DFT results

We ran RPA+ on r2SCAN's orbitals on interstitial tantalum (Ta_i) diffusion in diamond-cubic Ge (2+ charge state, unpaired electrons: 3) and found that its migration barrier (in all three dimensions) is 1.43 eV.
We ran RPA+ on HSE06's orbitals on As migration by the interstitial mechanism in HfO2 (polar orthorhombic, charge -1) (remark: this method missed its lab check) and found that its migration barrier (along [1 0 0]) is 0.57 eV.